DFT results

DFT (LDA) predicts that delafossite CuInO2 (space group R-3m) (remark: doubtful) has a direction-averaged hole mass mh (harmonic mean) of 2.518 m_0. DFT-PBE gives Li4AgBr5 (space group I4/mmm, No. 139) (at 0.5 GPa) a direction-averaged hole mass mh (harmonic mean) of 0.511 m_0.